DFT results

Formula, Space group, Case, Theory, Remark, Result
ordered Hf₀.₅Zr₀.₅O₂, "Pc, #7", "F-Y pair (FO–YZr), polar orthorhombic phase, Hf and Zr in alternate (001) planes, charge -1, spin 1/2, on the O site with 1 Hf and 2 Zr at a mean 2.11 Å, about C1 symmetry, nucleus: Hf with 7 O at 2.05 to 2.25 Å, 3.24 Å from the atom with the most spin", PBEsol on HSE06 geometries, this charge is never the stable one, spin density integrated over the atom's Voronoi cell 0.076 electrons
3C-SiC, F-43m, "Mo on Si's site, 3C polytype, charge +1, spin 1/2, about D2d symmetry, nucleus: Mo with 4 C at 1.98 Å, part of the defect and with the most spin", DD-PBE0 on HSE06 geometries, -, spin density integrated over the atom's Voronoi cell 0.764 electrons
orthorhombic HfO₂ (hafnia), "Pca2₁, #29", "In-on-Hf substitution (InHf), charge 0, spin 1/2, about C1 symmetry, nucleus: Hf with 7 O at 2.05 to 2.20 Å, 2.14 Å from the atom with the most spin", DD-PBE0 on HSE06 geometries, "a lower, rearranged state exists; the electron may be partly the host's own", spin density integrated over the atom's Voronoi cell -0.006 electrons
GaP (gallium(III) phosphide), -, "N-S pair (NP–SP), charge 0, spin 1/2, about Cs symmetry, nucleus: Ga with 1 N at 2.03 Å and 3 P at 2.37 to 2.40 Å, 3.33 Å from the atom with the most spin", DD-PBE0 on HSE06 geometries, this charge is never the stable one, spin density integrated over the atom's Voronoi cell 0.049 electrons
monoclinic ZrO2, P21/c, "Hf on Zr's site next to Ti on Zr's site, charge -2, spin 1, about C1 symmetry, nucleus: Zr with 7 O at 1.98 to 2.32 Å, 3.93 Å from the atom with the most spin", DD-PBE0 on HSE06 geometries, -, spin density integrated over the atom's Voronoi cell 0.020 electrons
C-type yttria, -, "Al-Zr pair (AlY–ZrY), charge 0, spin 1/2, on the Y site with 6 O at a mean 2.28 Å and the Y site with 6 O at a mean 2.28 Å, about C1 symmetry, nucleus: Y with 6 O at 2.24 to 2.39 Å, 3.84 Å from the atom with the most spin", r2SCAN on HSE06 geometries, -, spin density integrated over the atom's Voronoi cell 0.111 electrons
zinc-blende GaAs, F-43m, "Ga on As's site next to S on As's site, charge +1, spin 1, about Cs symmetry, nucleus: Ga with 4 Ga at 2.39 to 2.52 Å, part of the defect and with the most spin", hybrid DFT (HSE06), the ground state is unsure, spin density integrated over the atom's Voronoi cell 0.491 electrons; s-orbital spin population in the atom's PAW sphere -0.002 electrons; atomic p spin population ρ_p (PAW sphere) 0.414 electrons; integrated d spin density inside the atomic PAW sphere 0.021 electrons
Si (silicon), -, "Bi-Se pair (BiSi–SeSi), charge 0, spin 1/2, about C3v symmetry, nucleus: Si with 4 Si at 2.36 to 2.37 Å, 5.81 Å from the atom with the most spin, mean of 6 alike", DD-PBE0 on HSE06 geometries, probably depends on the cell's size, spin density integrated over the atom's Voronoi cell 0.007 electrons
α-quartz silicon dioxide, -, "Mg-K pair (Mg_Si–Kᵢ), charge 0, spin 1/2, about C1 symmetry, nucleus: Si with 4 O at 1.59 to 1.66 Å, 3.65 Å from the atom with the most spin", PBEsol on HSE06 geometries, "HSE06, which gave the structure, may spread the hole too far", spin density integrated over the atom's Voronoi cell 0.008 electrons
alpha-aluminum oxide, "R3̄c, #167", "La-La pair (LaAl–LaAl), charge +1, spin 1/2, about C1 symmetry, nucleus: Al with 6 O at 1.81 to 1.97 Å, 1.97 Å from the atom with the most spin", hybrid DFT (HSE06), -, spin density integrated over the atom's Voronoi cell 0.003 electrons; s-orbital spin population in the atom's PAW sphere -0.001 electrons; atomic p spin population ρ_p (PAW sphere) 0.001 electrons; integrated d spin density inside the atomic PAW sphere 0.002 electrons
wurtzite GaN, P63mc, "Cd on Ga's site next to interstitial Li, charge +1, spin 1/2, about Cs symmetry, nucleus: Cd with 4 N at 2.10 to 2.21 Å and 1 Li at 2.40 Å, part of the defect, 2.19 Å from the atom with the most spin", PBEsol on HSE06 geometries, -, spin density integrated over the atom's Voronoi cell 0.026 electrons
AlN (aluminum nitride), -, "Ti-Y pair (TiAl–YAl), charge -1, spin 1, about Cs symmetry, nucleus: Ti with 5 N at 2.04 to 2.69 Å, part of the defect and with the most spin", DD-PBE0 on HSE06 geometries, -, spin density integrated over the atom's Voronoi cell 1.502 electrons